Computed values

DFT (r2SCAN) gives the V3Rh/N-terminated diamond(111) interface an interface energy of 4.28 J/m².

r2SCAN+rVV10 with HSE06 band edges predicts that Rh(111) deposited on AlF3(01−12) (rhombohedral trifluoride structure) has an electron barrier of 2.25 eV.

r2SCAN+rVV10 with HSE06 band edges gives Fd-3m HfMo2(111) on Fm-3m HfO2(111) (remark: this method failed a lab check: a barrier's change between two metals on one substrate) an electron barrier of 1.31 eV and a hole barrier of 4.12 eV.

r2SCAN+rVV10 predicts that Cd(0001) deposited on TiC(001) (rock salt structure) has a work of separation of 1.14 J/m², a work of adhesion (at most twice the metal's surface energy) of 0.92 J/m², a contact angle of 0 degrees and a spacing of 2.66 Å.

DFT (r2SCAN) predicts that crystalline Cu/ZrO2 (remark: a learned potential made the glass) has a work function of the parted electrode of 4.893 eV and a unrelaxed work of separation of 0.722 J/m².

r2SCAN+rVV10 predicts that MoP(10-10) (P-6m2) grown on Ge(100) (Fd-3m) (remark: this method failed a lab check: work of separation) has a work of separation of 1.60 J/m².

r2SCAN+rVV10 with HSE06 band edges predicts that an AuSn(10-11) (P6_3/mmc)/MgSe2(100) (Pa-3) stack (remark: this method failed a lab check: a barrier's change between two metals on one substrate) has an electron barrier of 1.10 eV and a hole barrier of 1.57 eV.

r2SCAN+rVV10 with HSE06 band edges gives F-43m GaN(110) on Fm-3m Mg2Ge(110) a valence offset (film less substrate) of -2.56 eV and a conduction offset (film less substrate) of 0.02 eV.

a dielectric-dependent hybrid + SOC predicts that the interface of BaSn0.25Ti0.75O3 with YSc0.75In0.25O3, strained to NdScO3 (001) (remark: this method failed a lab check: barrier for electrons) has an electron barrier from the first layer into the second of 2.925 eV.

r2SCAN+rVV10 gives Cu3Al(100) (Pmmn) grown on AgTaF6(102) (P4_2/mcm) a shortest distance across of 1.84 Å and an interface dipole of -1.06 eV.

hybrid DFT (HSE06) predicts that Pd dopant on the interfacial Ti site of the TiSi(111)/Si(001) contact (1.12×10¹⁴ cm⁻²) (remark: another sort of site lies lower; an idealized interface; the same calculation in r2SCAN failed its lab check) has an energy relative to the main interface site (in place of Si, in the first atomic layer of Si) of -0.42 eV, an energy relative to the main interface site (in place of Ti, in the second atomic layer of TiSi) of 0.00 eV and an energy relative to the main interface site (in place of Ti, in the interior of TiSi) of 1.01 eV.

r2SCAN+rVV10 with HSE06 band edges predicts that I-4 ZnGa2Se4(001) on P-3m1 La2O2S(01-11) has a valence offset (film less substrate) of 1.17 eV and a conduction offset (film less substrate) of -0.48 eV.

r2SCAN+rVV10 with HSE06 band edges gives I41/a BaAu2O4(112) on F-43m GaP(110) a valence offset (film less substrate) of -0.91 eV and a conduction offset (film less substrate) of -0.11 eV.

r2SCAN with HSE06 band edges predicts that the MoNi3/H-terminated diamond(111) interface (remark: this method failed its lab check) has an electron barrier of 4.65 eV and a hole barrier of 0.65 eV.

a dielectric-dependent hybrid + SOC predicts that the interface of β-Al0.25In0.25Ga1.5O3 with β-(Al0.375Ga0.625)2O3, strained to β-Ga2O3 (−201) has an electron barrier from the first layer into the second of 0.457 eV, a computed first layer's gap of 5.051 eV and a computed second layer's gap of 5.731 eV.

r2SCAN+rVV10 gives PrMg2(110) (Fd-3m) grown on CuAlTe2(110) (I-42d) a shortest distance across of 2.55 Å and an interface dipole of -1.00 eV.

r2SCAN+rVV10 with HSE06 band edges gives a NiSi(111) (Pnma)/KAgO(110) (I4/mmm) stack (remark: this method failed a lab check: a barrier's change between two metals on one substrate) an electron barrier of 0.61 eV and a hole barrier of 2.35 eV.

DFT (r2SCAN) gives the ZrSi2/GaSb(001) interface an interface energy of 0.53 J/m².

r2SCAN+rVV10 predicts that Pb(001) deposited on Mo-terminated MoC(0001) (tungsten carbide structure) has a work of separation of 2.23 J/m², a work of adhesion (at most twice the metal's surface energy) of 0.93 J/m², a contact angle of 0 degrees and a spacing of 2.47 Å.

r2SCAN+rVV10 gives Co2FeAl(111) (Fm-3m) grown on Ag2BaGeS4(100) (I-42m) a shortest distance across of 2.16 Å and an interface dipole of -0.87 eV.

DFT (r2SCAN) gives crystalline MoNb/HfO2 (remark: a learned potential made the glass; this method failed its lab check) an effective work function of 3.954 eV.

r2SCAN with HSE06 band edges gives the La2Ni3/InGaP2(001) interface (remark: this method failed its lab check) an electron barrier of 0.87 eV and a hole barrier of 0.86 eV.

r2SCAN+rVV10 gives HfO2(010) (Pbca) grown on BiGaO3(001) (Pcca) a work of separation of 2.03 J/m², a shortest distance across of 1.95 Å and an interface dipole of -0.49 eV.

r2SCAN+rVV10 predicts that Na(110) on ZrO2(100) (polar orthorhombic hafnia structure) has a spacing of 1.46 Å.